Computed values

formula	system	method	remark	stable charge state q at EF = EV (amorphous InGa3Zn2O8) [e]	defect charge state with the Fermi level at the conduction band edge of amorphous InGa3Zn2O8 [e]
interstitial O near the a-HfO2/a-InGa3Zn2O8 interface	1.0 Å into the amorphous InGa3Zn2O8 from interface 2, bonded to 1 Hf + 1 In + 2 O at charge +2, bonded to 2 Hf + 1 In at charge -2	r2SCAN	one site in one model; shallow levels aren't counted; the defect moves or rebonds away from this site	1	-2